Calculated properties

1. amorphous-phase InGaZnO₄, O atom (bonded to 2 In and 1 Ga at 1.84 to 2.14 Å), no defects, quench #3: r²SCAN with semicore states (remark: such values missed their lab check; a learned potential made the glass) C_Q(¹⁷O) 5.35 MHz